Relaxed structures from a DFT study of WOF4 adsorbed on Si-terminated tetragonal WSi2(112) precovered with 12.1 O per nm²

They can include metastable forms and reference structures, such as a clean host or a free molecule. Learned potentials proposed many of the starting structures, and made any amorphous part.

A slab (F4O16Si60W25, net moment 0.5 μB), relaxed in rev-vdW-DF2 with the first 48 atoms held:
105
Lattice="12.8777 0 0 -3.2607 9.6582 0 0 0 27.5" pbc="T T F"
Si 3.079 3.092 6
Si 9.518 3.092 6
Si -0.154 6.311 6
Si 6.285 6.311 6
Si 3.051 9.531 6
Si 9.49 9.531 6
Si 5.51 2.3 6.67
Si 11.949 2.3 6.67
Si 2.276 5.519 6.67
Si 8.715 5.519 6.67
Si -0.957 8.739 6.67
Si 5.482 8.739 6.67
W 1.479 1.485 7.322
W 7.918 1.485 7.322
W 4.685 4.705 7.322
W 11.124 4.705 7.322
W 1.451 7.924 7.322
W 7.89 7.924 7.322
Si 3.887 0.671 7.973
Si 10.326 0.671 7.973
Si 0.654 3.89 7.973
Si 7.093 3.89 7.973
Si 3.86 7.109 7.973
Si 10.299 7.109 7.973
Si 3.085 3.098 8.643
Si 9.524 3.098 8.643
Si -0.148 6.317 8.643
Si 6.29 6.317 8.643
Si 3.057 9.537 8.643
Si 9.496 9.537 8.643
W 5.493 2.283 9.294
W 11.932 2.283 9.294
W 2.26 5.503 9.294
W 8.699 5.503 9.294
W -0.973 8.722 9.294
W 5.465 8.722 9.294
Si 1.462 1.468 9.946
Si 7.901 1.468 9.946
Si 4.668 4.688 9.946
Si 11.107 4.688 9.946
Si 1.435 7.907 9.946
Si 7.874 7.907 9.946
Si 3.893 0.676 10.616
Si 10.332 0.676 10.616
Si 0.66 3.896 10.616
Si 7.099 3.896 10.616
Si 3.866 7.115 10.616
Si 10.304 7.115 10.616
W 3.076 3.103 11.217
W 9.524 3.093 11.191
W -0.143 6.305 11.194
W 6.284 6.321 11.22
W 3.059 9.525 11.195
W 9.493 9.541 11.22
Si 5.487 2.355 12.021
Si 2.189 5.463 12.028
Si 8.707 5.579 12.002
Si -0.956 8.794 12.018
Si 11.847 2.239 12.077
Si 5.399 8.681 12.058
Si 8.019 1.507 12.537
Si 11.223 4.732 12.54
Si 1.55 7.961 12.55
Si 1.606 1.539 12.605
Si 4.804 4.741 12.587
Si 8.014 7.969 12.59
W 3.997 0.688 13.146
W 7.209 3.901 13.106
W 10.415 7.12 13.118
W 10.264 0.58 13.247
W 0.601 3.818 13.267
W 3.824 7.027 13.267
O 5.899 0.673 14.496
O 9.095 3.919 14.477
O -0.547 7.115 14.512
Si 2.296 5.43 14.611
Si 6.868 5.728 14.687
Si 5.512 8.66 14.707
Si -2.771 8.965 14.695
O 12.253 0.557 14.866
Si 6.504 2.268 14.91
Si 9.662 5.505 14.913
O 5.703 6.933 14.853
Si 0.023 8.714 14.94
Si -0.703 2.281 14.966
Si 9.36 2.283 14.964
Si 3.647 2.357 15.016
O 2.517 3.733 14.988
Si -0.365 5.485 14.985
Si 2.892 8.709 15.026
O 8.197 6.046 15.633
O 5.109 2.805 15.686
O -1.452 9.219 15.668
O 7.904 2.075 15.816
O 11.059 5.29 15.838
O 10.771 2.472 15.852
O 1.102 5.567 15.894
O 1.423 8.482 15.855
O 4.326 8.916 15.887
F 2.917 2.009 16.55
F 0.307 2.478 16.494
W 1.724 3.627 17.415
F 3.175 4.791 17.514
F 0.363 4.652 18.16
O 1.955 2.706 18.801

A slab (F4O16Si60W25, net moment 0.6 μB), relaxed in rev-vdW-DF2 with the first 48 atoms held:
105
Lattice="12.8777 0 0 -3.2607 9.6582 0 0 0 27.5" pbc="T T F"
Si 3.079 3.092 6
Si 9.518 3.092 6
Si -0.154 6.311 6
Si 6.285 6.311 6
Si 3.051 9.531 6
Si 9.49 9.531 6
Si 5.51 2.3 6.67
Si 11.949 2.3 6.67
Si 2.276 5.519 6.67
Si 8.715 5.519 6.67
Si -0.957 8.739 6.67
Si 5.482 8.739 6.67
W 1.479 1.485 7.322
W 7.918 1.485 7.322
W 4.685 4.705 7.322
W 11.124 4.705 7.322
W 1.451 7.924 7.322
W 7.89 7.924 7.322
Si 3.887 0.671 7.973
Si 10.326 0.671 7.973
Si 0.654 3.89 7.973
Si 7.093 3.89 7.973
Si 3.86 7.109 7.973
Si 10.299 7.109 7.973
Si 3.085 3.098 8.643
Si 9.524 3.098 8.643
Si -0.148 6.317 8.643
Si 6.29 6.317 8.643
Si 3.057 9.537 8.643
Si 9.496 9.537 8.643
W 5.493 2.283 9.294
W 11.932 2.283 9.294
W 2.26 5.503 9.294
W 8.699 5.503 9.294
W -0.973 8.722 9.294
W 5.465 8.722 9.294
Si 1.462 1.468 9.946
Si 7.901 1.468 9.946
Si 4.668 4.688 9.946
Si 11.107 4.688 9.946
Si 1.435 7.907 9.946
Si 7.874 7.907 9.946
Si 3.893 0.676 10.616
Si 10.332 0.676 10.616
Si 0.66 3.896 10.616
Si 7.099 3.896 10.616
Si 3.866 7.115 10.616
Si 10.304 7.115 10.616
W 9.506 3.108 11.198
W -0.142 6.302 11.178
W 6.278 6.31 11.222
W 3.068 9.512 11.179
W 9.498 9.544 11.237
W 3.088 3.114 11.284
Si 5.549 2.301 11.954
Si -0.93 8.743 11.993
Si 11.817 2.258 12.072
Si 2.166 5.49 12.061
Si 8.683 5.603 12.068
Si 5.389 8.648 12.079
Si 1.59 1.411 12.532
Si 7.985 1.533 12.529
Si 1.578 7.925 12.527
Si 4.804 4.732 12.646
Si 11.236 4.75 12.551
Si 8.045 8.031 12.67
W 4.04 0.62 13.1
W 10.181 0.659 13.21
W 7.164 3.904 13.158
W 10.447 7.14 13.169
W 0.617 3.78 13.265
W 3.826 7.005 13.259
Si 3.201 2.736 13.823
O -0.488 7.09 14.43
O 5.9 0.636 14.488
O 9.142 3.894 14.559
Si 2.345 5.51 14.724
Si 5.707 8.665 14.728
Si 6.454 2.187 14.796
O -0.083 2.7 14.797
O 2.522 3.82 14.892
O 5.866 6.963 14.891
Si 9.335 2.264 15.042
Si -0.309 5.491 14.988
Si 9.739 5.488 14.951
Si 6.887 5.612 15.018
Si 0.179 8.636 14.973
Si 3.018 8.67 15.008
Si 11.706 1.481 15.082
Si -2.58 8.783 15.103
O 8.345 6.033 15.721
O 12.58 0.236 15.776
O -1.731 5.234 15.846
O 4.455 8.967 15.831
O 7.793 2.186 15.896
O 1.113 5.707 15.852
O 1.586 8.437 15.863
O -1.153 9.013 15.912
O 10.561 2.132 16.155
F 5.438 2.406 16.27
F 6.277 4.896 16.522
W 6.78 3.148 17.712
F 8.357 3.982 18.204
F 7.192 1.512 18.48
O 5.559 3.632 18.77

A slab (F4O16Si60W25, net moment 0.9 μB), relaxed in rev-vdW-DF2 with the first 48 atoms held:
105
Lattice="12.8777 0 0 -3.2607 9.6582 0 0 0 27.5" pbc="T T F"
Si 3.079 3.092 6
Si 9.518 3.092 6
Si -0.154 6.311 6
Si 6.285 6.311 6
Si 3.051 9.531 6
Si 9.49 9.531 6
Si 5.51 2.3 6.67
Si 11.949 2.3 6.67
Si 2.276 5.519 6.67
Si 8.715 5.519 6.67
Si -0.957 8.739 6.67
Si 5.482 8.739 6.67
W 1.479 1.485 7.322
W 7.918 1.485 7.322
W 4.685 4.705 7.322
W 11.124 4.705 7.322
W 1.451 7.924 7.322
W 7.89 7.924 7.322
Si 3.887 0.671 7.973
Si 10.326 0.671 7.973
Si 0.654 3.89 7.973
Si 7.093 3.89 7.973
Si 3.86 7.109 7.973
Si 10.299 7.109 7.973
Si 3.085 3.098 8.643
Si 9.524 3.098 8.643
Si -0.148 6.317 8.643
Si 6.29 6.317 8.643
Si 3.057 9.537 8.643
Si 9.496 9.537 8.643
W 5.493 2.283 9.294
W 11.932 2.283 9.294
W 2.26 5.503 9.294
W 8.699 5.503 9.294
W -0.973 8.722 9.294
W 5.465 8.722 9.294
Si 1.462 1.468 9.946
Si 7.901 1.468 9.946
Si 4.668 4.688 9.946
Si 11.107 4.688 9.946
Si 1.435 7.907 9.946
Si 7.874 7.907 9.946
Si 3.893 0.676 10.616
Si 10.332 0.676 10.616
Si 0.66 3.896 10.616
Si 7.099 3.896 10.616
Si 3.866 7.115 10.616
Si 10.304 7.115 10.616
W 9.518 3.082 11.202
W -0.151 6.297 11.204
W 6.267 6.304 11.22
W 3.076 9.521 11.188
W 9.489 9.538 11.23
W 3.068 3.109 11.267
Si 5.559 2.295 11.961
Si 11.849 2.263 12.032
Si 8.662 5.549 12.035
Si -0.945 8.749 12.005
Si 5.414 8.696 12.021
Si 2.186 5.527 12.064
Si 8.033 1.507 12.546
Si 11.196 4.744 12.547
Si 1.585 7.963 12.548
Si 1.562 1.493 12.591
Si 7.993 7.959 12.582
Si 4.765 4.716 12.666
W 4.008 0.663 13.109
W 10.38 7.111 13.128
W 7.156 3.873 13.185
W 3.877 7.095 13.226
W 10.316 0.604 13.258
W 0.61 3.86 13.276
Si 3.429 2.906 13.829
O 9.053 3.901 14.507
O -0.63 7.097 14.544
O 5.847 0.726 14.607
Si 12.013 2.228 14.64
O 5.772 7.012 14.724
Si 5.515 8.7 14.684
Si -2.767 8.967 14.685
O 12.213 0.517 14.844
O 2.289 3.631 14.891
Si 9.54 5.524 14.915
Si 6.717 5.633 14.938
Si 0.005 8.691 14.917
Si 6.664 2.174 14.962
Si 9.466 2.294 14.995
Si 1.895 5.261 15.04
Si 2.89 8.723 15.008
Si -0.543 5.484 15.11
O 3.164 6.229 15.059
O -1.446 9.265 15.647
O 8.139 6.011 15.712
O 1.42 8.418 15.804
O 8.06 1.972 15.859
O 10.885 2.545 15.855
O 10.879 5.318 15.899
O 4.318 8.899 15.88
O 0.742 5.514 16.196
F 5.617 2.504 16.416
F 5.844 5.197 16.476
O 3.337 4.047 17.646
W 5.004 3.894 17.811
F 5.324 2.502 19.014
F 5.56 5.151 19.073

A slab (F4O16Si60W25, net moment 0.4 μB), relaxed in rev-vdW-DF2 with the first 48 atoms held:
105
Lattice="12.8777 0 0 -3.2607 9.6582 0 0 0 27.5" pbc="T T F"
Si 3.079 3.092 6
Si 9.518 3.092 6
Si -0.154 6.311 6
Si 6.285 6.311 6
Si 3.051 9.531 6
Si 9.49 9.531 6
Si 5.51 2.3 6.67
Si 11.949 2.3 6.67
Si 2.276 5.519 6.67
Si 8.715 5.519 6.67
Si -0.957 8.739 6.67
Si 5.482 8.739 6.67
W 1.479 1.485 7.322
W 7.918 1.485 7.322
W 4.685 4.705 7.322
W 11.124 4.705 7.322
W 1.451 7.924 7.322
W 7.89 7.924 7.322
Si 3.887 0.671 7.973
Si 10.326 0.671 7.973
Si 0.654 3.89 7.973
Si 7.093 3.89 7.973
Si 3.86 7.109 7.973
Si 10.299 7.109 7.973
Si 3.085 3.098 8.643
Si 9.524 3.098 8.643
Si -0.148 6.317 8.643
Si 6.29 6.317 8.643
Si 3.057 9.537 8.643
Si 9.496 9.537 8.643
W 5.493 2.283 9.294
W 11.932 2.283 9.294
W 2.26 5.503 9.294
W 8.699 5.503 9.294
W -0.973 8.722 9.294
W 5.465 8.722 9.294
Si 1.462 1.468 9.946
Si 7.901 1.468 9.946
Si 4.668 4.688 9.946
Si 11.107 4.688 9.946
Si 1.435 7.907 9.946
Si 7.874 7.907 9.946
Si 3.893 0.676 10.616
Si 10.332 0.676 10.616
Si 0.66 3.896 10.616
Si 7.099 3.896 10.616
Si 3.866 7.115 10.616
Si 10.304 7.115 10.616
W 3.08 3.102 11.219
W 9.526 3.089 11.196
W -0.144 6.305 11.196
W 6.281 6.321 11.208
W 3.061 9.525 11.193
W 9.489 9.543 11.218
Si 5.507 2.353 12.012
Si 8.688 5.579 12.021
Si -0.964 8.789 12.004
Si 11.858 2.247 12.051
Si 2.19 5.462 12.058
Si 5.39 8.688 12.05
Si 11.224 4.732 12.549
Si 1.558 7.947 12.545
Si 1.594 1.53 12.579
Si 8.016 1.523 12.551
Si 4.812 4.752 12.597
Si 8.004 7.971 12.585
W 3.999 0.677 13.113
W 7.195 3.906 13.135
W 10.407 7.122 13.115
W 10.287 0.598 13.27
W 0.614 3.814 13.271
W 3.826 7.032 13.267
O 5.886 0.679 14.49
O 9.084 3.907 14.497
O -0.587 7.132 14.498
Si 11.952 2.227 14.693
Si 3.667 2.51 14.683
Si 2.299 5.449 14.707
Si 5.51 8.659 14.685
Si -2.793 8.961 14.689
O 5.751 6.964 14.806
O 12.18 0.508 14.861
Si 6.461 2.272 14.923
O 2.514 3.725 14.867
Si 9.669 5.503 14.921
Si 6.802 5.618 14.948
Si 0.004 8.72 14.918
Si 9.334 2.284 15.025
Si -0.334 5.505 15.016
Si 2.878 8.714 15.015
O -1.463 9.271 15.636
O 4.982 2.777 15.659
O 8.249 6.029 15.683
O 11.071 5.303 15.838
O 1.4 8.518 15.842
O 7.859 2.075 15.85
O 10.774 2.489 15.883
O 1.103 5.706 15.876
O 4.32 8.915 15.872
F 6.033 5.133 16.52
F 3.741 6.046 17.24
O 6.207 7.539 17.981
W 5.349 6.105 18.206
F 6.392 4.821 19.055
F 4.41 6.428 19.772

A slab (F4O16Si60W25), relaxed in rev-vdW-DF2 with the first 48 atoms held:
105
Lattice="12.8777 0 0 -3.2607 9.6582 0 0 0 27.5" pbc="T T F"
Si 3.079 3.092 6
Si 9.518 3.092 6
Si -0.154 6.311 6
Si 6.285 6.311 6
Si 3.051 9.531 6
Si 9.49 9.531 6
Si 5.51 2.3 6.67
Si 11.949 2.3 6.67
Si 2.276 5.519 6.67
Si 8.715 5.519 6.67
Si -0.957 8.739 6.67
Si 5.482 8.739 6.67
W 1.479 1.485 7.322
W 7.918 1.485 7.322
W 4.685 4.705 7.322
W 11.124 4.705 7.322
W 1.451 7.924 7.322
W 7.89 7.924 7.322
Si 3.887 0.671 7.973
Si 10.326 0.671 7.973
Si 0.654 3.89 7.973
Si 7.093 3.89 7.973
Si 3.86 7.109 7.973
Si 10.299 7.109 7.973
Si 3.085 3.098 8.643
Si 9.524 3.098 8.643
Si -0.148 6.317 8.643
Si 6.29 6.317 8.643
Si 3.057 9.537 8.643
Si 9.496 9.537 8.643
W 5.493 2.283 9.294
W 11.932 2.283 9.294
W 2.26 5.503 9.294
W 8.699 5.503 9.294
W -0.973 8.722 9.294
W 5.465 8.722 9.294
Si 1.462 1.468 9.946
Si 7.901 1.468 9.946
Si 4.668 4.688 9.946
Si 11.107 4.688 9.946
Si 1.435 7.907 9.946
Si 7.874 7.907 9.946
Si 3.893 0.676 10.616
Si 10.332 0.676 10.616
Si 0.66 3.896 10.616
Si 7.099 3.896 10.616
Si 3.866 7.115 10.616
Si 10.304 7.115 10.616
W 3.077 3.102 11.222
W 9.527 3.085 11.197
W -0.145 6.304 11.197
W 6.282 6.322 11.222
W 3.061 9.524 11.197
W 9.488 9.541 11.222
Si 5.502 2.347 12.006
Si 8.707 5.567 12.006
Si -0.964 8.786 12.006
Si 11.857 2.243 12.053
Si 2.186 5.463 12.05
Si 5.391 8.682 12.053
Si 8.02 1.512 12.549
Si 11.224 4.731 12.547
Si 1.553 7.95 12.55
Si 1.59 1.528 12.581
Si 4.796 4.748 12.581
Si 8.001 7.968 12.581
W 3.994 0.681 13.119
W 7.199 3.901 13.119
W 10.404 7.12 13.119
W 10.285 0.596 13.276
W 0.612 3.815 13.275
W 3.819 7.035 13.276
O 5.872 0.693 14.506
O 9.076 3.913 14.505
O -0.598 7.135 14.505
Si 11.95 2.23 14.697
Si 3.669 2.526 14.685
Si 2.281 5.448 14.686
Si 6.875 5.746 14.685
Si 5.484 8.668 14.694
Si -2.799 8.967 14.685
O 12.169 0.508 14.862
Si 6.462 2.284 14.922
O 2.501 3.727 14.864
Si 9.667 5.503 14.922
O 5.706 6.946 14.862
Si -0.005 8.724 14.927
Si 9.332 2.287 15.027
Si -0.344 5.506 15.013
Si 2.867 8.725 15.027
O 4.995 2.835 15.639
O 8.2 6.055 15.638
O -1.473 9.283 15.632
O 7.855 2.085 15.849
O 11.062 5.3 15.846
O 1.391 8.524 15.849
O 10.771 2.493 15.885
O 1.099 5.714 15.871
O 4.307 8.932 15.883
F -0.452 7.238 17.938
O 0.252 4.551 18.522
F 1.992 6.794 18.584
W 0.369 6.105 19.172
F -1.182 6.323 20.18
F 1.222 5.86 20.809
